formula; symmetry; system; measured; functional; remark; result
CdPb2S3; Immm, No. 71; -; -; r²SCAN; doubtful; average electron effective mass 0.21 m_0
InCuPb2O3S; P4/nmm, No. 129; -; -; MACE-MPA-0 (machine-learned potential); doubtful: it relaxed to a cell whose proportions differ from the given one's by over 8%; V/N 18 Å^3/atom
V2Ba2O5; P4/mmm, No. 123; -; -; r2SCAN-L; -; V/N 14 Å^3/atom
Co4AuGa5; P4/mmm; -; -; r²SCAN; -; "DOS within ~0.2 eV of EF 0.401 states/eV per atom; spin polarization near the Fermi level 23.06 %; highest spin magnetic moment among all atomic sites 0.715 μ_B"
Ga2B2N3As; P3m1; at 6 GPa; -; r2SCAN+rVV10; -; V/N 11 Å^3/atom
RuNb; P4/nmm, No. 129; -; -; LDA; doubtful; average vF 2.651 10⁵ m/s
SnHfCa3O7; I4mm, No. 107; -; -; evGW0@r2SCAN; -; calculated Eg^dir 5.621 eV
ordered Hf0.5Ti0.5S1.5Se0.5; Cm, No. 8; strained +5.4% in shear between [001] and [010]; -; rev-vdW-DF2; doubtful: the gap is so narrow that the bands may be crossed or inverted; calculated Eg^dir 0.395 eV
LiCrTe2; P-3m1; spins up-up-down; -; PBE0; -; calculated energy gap 1.1 eV
CTe2; P-3m1; -; -; rVV10; -; V/N 22 Å^3/atom
ReTa2; I4/mmm, No. 139; -; -; SevenNet-0 (machine-learned potential); -; V/N 17 Å^3/atom
AuCu2Mg; I-4m2; -; -; HSE06; -; calculated energy gap 0.0 eV
Cu2GeS2Te; Imm2, No. 44; -; -; r²SCAN; -; "lattice parameter a 3.934 Å; unit-cell parameter b 11.46 Å; lattice parameter c 5.548 Å; density 5.194 g/cm3; ⟨dNN⟩ 2.322 Å"
ordered InAs0.875Sb0.125; R3, No. 146; -; -; GGA-PBEsol; -; "lattice parameter a 10.58 Å; lattice parameter c 12.90 Å; density 6.229 g/cm3; ⟨dNN⟩ 2.639 Å"
InLuOSe2; P4/nmm, No. 129; -; -; MACE-MPA-0 (machine-learned potential); -; V/N 21 Å^3/atom
Sc2Na2As2O; I4/mmm, No. 139; uniaxial strain ε = +2.4% along [001]; -; optB88-vdW; -; DOS within ~0.2 eV of EF 0.100 states/eV per atom
AcFeO6I; P312; -; -; MGGAC; -; magnetization M 0.4 μB/atom
SnGeSi4; Cm, No. 8; -; -; r²SCAN; -; V/N 23 Å^3/atom
Cu3Co5; R-3m, No. 166; biaxially strained by +0.75% in the (0001) plane; -; GGA-PBEsol; -; relative change in the (0001) interplanar spacing -0.426 %
Y2CN2O2; P63/mmc, No. 194; -; -; DD-r2SCANH; -; calculated energy gap 6.0 eV
NbTiO4; I-4m2, No. 119; -; -; SCAN; -; "DOS within ~0.2 eV of EF 0.429 states/eV per atom; spin polarization near the Fermi level 75.18 %; highest spin magnetic moment among all atomic sites 0.491 μ_B"
MnCa2O3; Immm, No. 71; uniaxial strain ε = +2.4% along [010]; -; PBEsol+DMFT; -; "largest persistent d-electron local moment in the paramagnet 4.864 μ_B; highest instantaneous on-site magnetic moment of the d electrons 4.877 μ_B"
ordered MgS0.25Se0.75; Pmm2, No. 25; -; -; HSE06; -; Debye characteristic temperature from elastic data 281.4 K
AgC4N3; Ima2; -; -; MS1; -; calculated Eg^dir 3.879 eV
Sr3BaO3; Imm2, No. 44; biaxially strained by -1% in the (001) plane; -; HSE06; -; first-shell Sr bond distance (max.) 2.467 Å
wurtzite-stannite Cu2MgSiSe4; -; ε_biax = +4.5% in the (010) plane, all other strains zero; -; HSE06; -; calculated energy gap 1.8 eV
C6H8O4; P1, No. 1; under 4 GPa; -; r2SCAN+D4; doubtful; hole effective mass (harmonic mean over directions) 4.159 m_0
AlPS2; P2/c, No. 13; -; -; r²SCAN; -; DOS within ~0.2 eV of EF 0.206 states/eV per atom
NaNCO; Cmcm, No. 63; lattice parameters set to AgNCO values; -; DD-r2SCANH+SOC; -; calculated Eg^dir 9.067 eV
Tl3RbCs2I6; C2/m, No. 12; biaxially strained by -3.6% in the (001) plane; -; HSE06; -; "lattice parameter a 8.742 Å; unit-cell parameter b 15.13 Å; lattice parameter c 9.384 Å; density 4.857 g/cm3; ⟨dNN⟩ 3.598 Å; shortest center-to-vertex distance in the Cs coordination polyhedron 3.799 Å"
NaSbSe2; R-3m, No. 166; -; NaSbSe2 (Fm-3m): band gap = 1.3 eV (298 K, approximate); HSE06; -; calculated energy gap 1.2 eV
V3Si5Ge; C2, No. 5; -; -; GGA-PBEsol; -; enthalpy of formation -0.5 eV atom⁻¹